Computed values

| Formula | Space group | System | Theory | Remark | Result |
|---|---|---|---|---|---|
| aqueous-phase Ge–Ge cleavage reaction of GeH(OH)₂-GeH₃ (a cluster model for Ge) with F⁻ | - | extra explicit waters: 3, etchant: 1 M, mechanism: associative, path: alternative to the lowest found | ωB97M-V/SMD//B3LYP-D4 | this method missed its lab check; ωB97M-V's barriers for Ge and SiGe are far above those from measured etch rates | overall free-energy barrier ΔG‡ (25 °C, largest climb from the reactants or any earlier minimum) 123.6 kJ/mol |
| adsorbed H₂O on Al/Ni-terminated NiAl(110) | - | - | optB88-vdW//rev-vdW-DF2 | the same calculation in rev-vdW-DF2 missed its lab check on binding energies | harmonic Gibbs free energy of adsorption at 10 Pa and 200 °C 0.53 eV; harmonic Gibbs free energy of adsorption at 10 Pa and 300 °C 0.74 eV; harmonic Gibbs free energy of adsorption at 10 Pa and 400 °C 0.95 eV |
| clean Pt(111) surface | - | reaction [C6H7N]* + Ru(tmm)(CO)3 → [C6H7N]Ru(tmm)(CO)2* + CO (Ru(tmm)(CO)3 = tricarbonyl(trimethylenemethane)ruthenium) at a full inhibitor layer of aniline (bound by aniline → aniline*; 1.8 per nm²), 1.67 nm² periodic slab model | rev-vdW-DF2//r2SCAN+rVV10 | not checked against measurements; the separated products may be too high | reaction energy to the fully separated products, referenced to the separated reactants 0.54 eV |
| gaseous GaCl3(C2H4) | - | name: trichloro(ethylene)gallium | ωB97X-D3(BJ) | - | Hirshfeld charge on Ga 0.45 e; partial charge per Cl atom (Hirshfeld) -0.21 e; net charge on the bound ethylene molecule from Hirshfeld population analysis 0.19 e |
| zinc-blende GeSi | F-43m | B on Si's site, ordered model, charge -1, no free-carrier scattering, 1e20 defects/cm³ | HSE06 (partly with r2SCAN force constants) + T-matrix and Boltzmann transport | the same calculation in r2SCAN missed its lab check on dopants that give free carriers; the real, disordered material conducts heat much less well | suppression of the phonon thermal conductivity at 300 K 21 %; extra thermal resistivity at T = 300 K 2.0 m K/kW |
| methylated a-SiO₂ slab modeling SiOCH, bearing 2.8 Si-CH₃ groups and 1.4 OH groups per nm² | - | reaction O-H* + RuCpEt(CO)2 → O-Ru(C5H5)(CO)2* + C2H6 (RuCpEt(CO)2 = dicarbonyl(cyclopentadienyl)(ethyl)ruthenium) at a full inhibitor layer of bis(dimethylamino)dimethylsilane (bound by SiMe2(NMe2)2 + H* → SiC4H12N* + C2H7N; 0.7 per nm²), 1.45 nm² periodic slab model | rev-vdW-DF2//r2SCAN+rVV10 | not checked against measurements; an unconfirmed saddle; one patch of a glass that a learned potential made; the slab may have a lower form | ΔE_TS (vs. separated reactants) 1.63 eV; activation energy E_a referenced to the adsorbed state 2.23 eV; change in transition-state energy on inhibition, inhibited minus uninhibited, most favourable site on each surface 0.79 eV |
| amorphous Ta2O5 with 4.7 OH per nm² | - | reaction O-H* + Ru(EtCp)2 → O-Ru(EtCp)* + EtCpH (Ru(EtCp)2 = bis(ethylcyclopentadienyl)ruthenium) at a full inhibitor layer of bis(dimethylamino)dimethylsilane (bound by SiMe2(NMe2)2 + H* → SiC4H12N* + C2H7N; 3.1 per nm²), 1.27 nm² cell, gas at 10 Pa | transition-state theory on rev-vdW-DF2//r2SCAN+rVV10 | not checked against measurements; from a constrained structure, not a true saddle; one patch of a glass that a learned potential made; the final products' energy is unknown; the slab has a lower form; with estimated vibrations | log₁₀ of the net reaction rate per surface site (s⁻¹) at 150 °C, side reactions ignored -75.1; log₁₀ of the net reaction rate per surface site (s⁻¹) at 250 °C, side reactions ignored -61.2; log₁₀ of the net reaction rate per surface site (s⁻¹) at 350 °C, side reactions ignored -51.7 |
| initially clean amorphous InGaZnO₄ after adsorption of 12.0 HBr/nm² | - | reaction HBr(g) → HBr(surface, split or whole), in-plane supercell area: 1.16 nm2 | rev-vdW-DF2//r2SCAN+rVV10 | not checked against measurements; a rebuilt layer, which a real surface needn't reach; one patch of a glass that a learned potential made | coverage-averaged reaction energy, 0 → this coverage -1.48 eV; average reaction energy from 7.7 per nm² to this coverage -1.10 eV |
| the aqueous cleavage of the Ge-O bond of GeH2(SiH3)-OH (a cluster model of SiGe) by HF2⁻ | - | 3 further explicit waters, etchant at 1 mol/L, associative path | ωB97M-V/C-PCM//B3LYP-D4 | this method missed its lab check; the change with temperature is unreliable | log₁₀(k_TST/s⁻¹) per bond (80 °C, [etchant] = 1 M) 2.7 |
| amorphous oxide with a metal composition of In:Ga:Zn = 1:3:2 | - | Ga atom (bonded to 4 O; 3.46 Å from the defect) at an O vacancy (charge 0; the missing O was bonded to 3 Ga; nearest metals Ga at 1.4 Å, Ga at 1.7 Å, Ga at 2.1 Å, Ga at 3.5 Å and Ga at 3.5 Å) | LAK on r2SCAN geometries | such values missed their lab check; a learned potential made the glass | C_Q(⁷¹Ga) -14.9 MHz |
| rhombohedral Ca₂Pd₃Ge | R-3m, no. 166 | - | r²SCAN | not checked against measurements | (ħω_p,a)² 12.1 eV²; squared Drude plasma frequency (ħω_p)² along c 27.7 eV² |
| loss of Br⁻ from BrNO on gas-phase electron attachment to leave neutral NO | - | - | CCSD(T)//ωB97X-D3(BJ) | not checked against measurements | thermochemical threshold E_th(0 K) -2.17 eV |
| amorphous In-Ga-O with In:Ga = 1:5 | - | O atom (bonded to 3 Ga; 2.83 Å from the defect) at an O vacancy holding one H (charge -1; as H on metal; the missing O was bonded to 1 In and 2 Ga; nearest metals Ga at 1.9 Å, In at 2.0 Å, Ga at 2.4 Å, Ga at 3.4 Å and Ga at 3.6 Å) | r²SCAN | such values missed their lab check; a learned potential made the glass; metals trap two of the electrons, and in HSE06 such forms are almost never as stable as charge +1 | ¹⁷O quadrupolar coupling constant C_Q 5.72 MHz; EFG asymmetry parameter η 0.36 |
| addition reaction OsO₄ + HCl → OsO₃(OH)Cl in the gas phase | - | - | ωB97M-V//ωB97X-D3(BJ) | not checked against measurements | Δ_rH(298 K) 60.6 kJ/mol; free enthalpy of reaction Δ_rG at 100 °C and 1 bar 107.4 kJ/mol; free enthalpy of reaction Δ_rG at 200 °C and 1 bar 120.2 kJ/mol; free enthalpy of reaction Δ_rG at 300 °C and 1 bar 132.8 kJ/mol; free enthalpy of reaction Δ_rG at 400 °C and 1 bar 145.4 kJ/mol |
| fluorite-type PtGa2 | Fm-3m | r2SCAN structure | LAK + Boltzmann transport with a constant mean free path | not checked against measurements | orbital contribution to the transverse MR ratio (3-axis avg., B·λ = 100 T·nm) 0.40 %; orbital contribution to the transverse MR ratio (3-axis avg., B·λ = 1000 T·nm) 14 %; longitudinal orbital MR (three-axis average, field × mean free path = 100 T nm) 0.38 %; longitudinal orbital MR (three-axis average, field × mean free path = 1000 T nm) 10 % |
| the gas-phase dissociative electron attachment e⁻ + TaCl5(PMe3) → TaCl4(PMe3)⁻ + Cl | - | - | r2SCAN-D4//ωB97X-D3(BJ) | not checked against measurements | thermochemical threshold E_th(0 K) 2.20 eV |
| amorphous In-Zn oxide (In:Zn = 1:1) | - | In atom (neighbours O at 2.07, 2.12, 2.24, 2.29, 2.29 and 2.42 Å; nearest metal Zn at 3.14 Å; 4.12 Å from the defect) at an O vacancy (charge +1; the missing O was bonded to 1 In and 2 Zn; nearest metals Zn at 1.8 Å, In at 2.0 Å, Zn at 2.3 Å, Zn at 3.4 Å and Zn at 3.5 Å) | LAK on r2SCAN geometries | not checked against measurements; a learned potential made the glass; the isotropic part lacks core polarization; this form is never the stable one in HSE06 | isotropic hyperfine constant A_iso of ¹¹⁵In 19.1 MHz; A_min(¹¹⁵In) (hyperfine principal value of smallest magnitude) 17.2 MHz; principal value of A(¹¹⁵In) with the second-largest magnitude 17.3 MHz; ¹¹⁵In hyperfine interaction along the principal axis of strongest coupling 22.8 MHz |
| tetragonal (P42/nmc) Hf0.5Zr0.5O2 with Gd on 6.25% of the cation sites and compensating vacancies on 1.56% of the O sites | - | clamped to the polar phase's (111) plane at +2% biaxial strain, in its own lowest orientation, one quasi-random Hf15Zr15Gd2O63 cell | HSE06 on r2SCAN+rVV10 geometries | not checked against measurements; the tetragonal cell is distorted, and is tetragonal only on average; 4f levels left out | HOMO offset relative to the polar Pca2_1 film, with levels aligned at the anions 0.08 eV; conduction-band offset relative to the polar Pca21 film (anion-aligned) 0.72 eV |
| amorphous Ga-Zn oxide (Ga:Zn = 1:1) | - | O atom (bonded to 2 Ga and 1 Zn; 3.91 Å from the defect) at interstitial H (charge -1; as H on metal; nearest metals Ga at 1.6 Å, Ga at 2.2 Å, Ga at 3.0 Å, Zn at 3.1 Å and Zn at 3.3 Å) | r²SCAN | such values missed their lab check; a learned potential made the glass; usually not the lowest form at this charge | ¹⁷O quadrupolar coupling constant C_Q 4.77 MHz; EFG asymmetry parameter η 0.17 |
| the first intermediate in the aqueous cleavage of the Ge-O bond of Ge(OH)F2-OGe(OH)3 (a cluster model of GeO2) by acid hydrolysis with H3O⁺ | - | 3 further explicit waters, etchant at 1 mol/L, associative path; at this point: adduct | B3LYP-D4/C-PCM | - | r(Ge–O_leaving) 1.768 Å |
| wurtzite ZnO | P6₃mc, no. 186 | oxygen-site nitrogen neighboring oxygen-site fluorine, charge +1, spin 1/2, about Cs symmetry, nucleus: Zn with 1 N at 1.94 Å and 3 O at 1.98 to 1.99 Å, 1.94 Å from the atom with the most spin | HSE | the isotropic part lacks core polarization | isotropic hyperfine coupling constant of ⁶⁷Zn -24.3 MHz; axial component (A∥ − A_iso)/2 of the ⁶⁷Zn hyperfine tensor -2.34 MHz |
| F_O in amorphous In-Ga-Zn-O (In:Ga:Zn = 4:1:1) | - | former O site (4 × In, originally 2.12, 2.15, 2.17, 2.20 Å), E_F at CB edge, vs. 1/2 F₂ and 1/2 O₂ | HSE06 (relaxed in HSE06) | a learned potential made the glass; not checked against measurements; one site in one model | defect formation energy, q = +1 -0.93 eV |
| diamond-cubic Ge | - | monovacancy, total magnetic moment 2 μB for q = -2 and 1 μB for q = -3 | r²SCAN | the spin is unsure; one charge would lose its carrier to a band; depends on the cell's size; such values missed their lab check | Franck–Condon relaxation energy in charge state -2 after a vertical transition from charge state -3 0.03 eV; mean number of phonons emitted (Huang–Rhys factor) on relaxing in charge state -2 from the charge -3 geometry 3.4; energy of the effective phonon mode at charge -2, 1D configuration coordinate for the -2/-3 transition 9 meV; Franck–Condon relaxation energy in charge state -3 after a vertical transition from charge state -2 0.04 eV; mean number of phonons emitted (Huang–Rhys factor) on relaxing in charge state -3 from the charge -2 geometry 3.5; energy of the effective phonon mode at charge -3, 1D configuration coordinate for the -2/-3 transition 11 meV |
| reaction Mo(CH3C(CH2)(CH3)N)((CH3)3CN)(N(CH3)2)2* → Mo((CH3)3CN)(N(CH3)2)2* + CH3C(CH2)(CH3)N* on Mo(321) | - | - | RPBE//rev-vdW-DF2 | this method puts whole depositions too far uphill | ΔE_rxn (species adsorbed separately) -1.70 eV |
| wurtzite-structure GaN with 41.7% of its cation sites occupied by Sc | - | (0001) thin film, in-plane biaxial strain -3%, one Ga₂₈Sc₂₀N₄₈ quasirandom supercell, homogeneous ferroelectric switching along the path through the planar h-BN-like configuration | DFT-LDA | not checked against measurements | transition-state energy for polarization switching, relative to the initial polar state 455.7 meV per formula unit; energy of the switched state referenced to the as-built state, dopants staying on the same sites -1.4 meV per formula unit |
| Si-I | - | substitutional scandium, charge 0, spin 1/2, about Cs symmetry, nucleus: Si with 4 Si at 2.32 to 2.36 Å, 2.32 Å from the atom with the most spin | HSE | sensitive to the k-mesh; rough, as it's sensitive to the k-mesh; the isotropic part lacks core polarization | ²⁹Si isotropic hf coupling (A_xx + A_yy + A_zz)/3 7.98 MHz; axial component b of the ²⁹Si hyperfine tensor (A∥ = a + 2b) -2.66 MHz |
| gas-phase reaction W(CO)5(NCMe) → W(CO)5 + MeCN | - | NCMe: acetonitrile | ωB97M-V//PBE0-D3(BJ) | this method missed its lab check | BDE at 298 K 139.1 kJ/mol; G(products) − G(reactants) at 298 K and 1 bar 93 kJ/mol; G(products) − G(reactants) at 500 K and 1 bar 59 kJ/mol; G(products) − G(reactants) at 700 K and 1 bar 25 kJ/mol |
| IrSi | Pnma | randomly placed Ir atoms on Si sites, 3.0 per 100 lattice sites, or 6% of the Si sites, atoms at rest, averaged over directions | PBEsol + Kubo-Greenwood | not checked against measurements; part may come from the host's own distortion; a cell changed shape, which a film might not allow | ρ_0 165 μΩ·cm; concentration-normalised residual resistivity of the defects 55 μΩ cm per % of sites |
| amorphous oxide with a metal composition of In:Ga:Zn = 2:1:3 | - | Zn atom (bonded to 4 O; 2.56 Å from the defect) at interstitial H (charge -1; as a hydroxyl; nearest metals Zn at 2.4 Å, Zn at 2.6 Å, In at 2.7 Å, In at 2.7 Å and Zn at 2.8 Å) | r²SCAN | such values missed their lab check; a learned potential made the glass; it may ionize in a larger cell; metals trap two of the electrons, and in HSE06 such forms are almost never as stable as charge +1; includes a lasting rearrangement of the glass | C_Q(⁶⁷Zn) 13.6 MHz; EFG asymmetry parameter η 0.45 |
| amorphous WO₃ with an OH density of 4.1 nm⁻², as a model of native W oxide | - | trichloro(cyclopentadienyl)hafnium adsorbed, 1.46 nm² periodic slab model | r2SCAN+rVV10 | one patch of a glass that a learned potential made | closest Hf···O contact, Hf of the molecule to O of the surface 2.19 Å; closest Cl···H contact, Cl of the molecule to H of the surface 2.11 Å; maximum adsorption-induced Hf–Cl bond stretching in the molecule 5 %; net molecular charge in the adsorbed state (Bader partitioning) 0.05 e |
| polar o-HfO₂ with 12.5% of the cations replaced by Gd and 3.12% of the O sites left vacant as compensation | - | (001) film, in-plane biaxial strain 0%, a single quasi-random Hf₂₈Gd₄O₆₂ configuration | r2SCAN+rVV10 | - | average AIM (Bader) charge of Gd 2.21 e; average AIM (Bader) charge of Hf 2.72 e; average AIM (Bader) charge of O -1.37 e |
| tetragonal MgHg₂ | I4/mmm, no. 139 | structure optimized with r2SCAN | r2SCAN + SOC + Boltzmann transport with a constant mean free path | the same calculation in r2SCAN missed its lab check; a component's sign depends on the scattering that is assumed | ordinary low-field Hall coefficient R_H for B ∥ a at 295 K (negative for electrons) 0.583 ×10⁻¹⁰ m³/C; low-field ordinary R_H (295 K, H ∥ c) -1.80 ×10⁻¹⁰ m³/C; direction-averaged initial slope dρ_H/dB of the ordinary Hall resistivity at 295 K (negative if electron-like) -0.211 ×10⁻¹⁰ m³/C |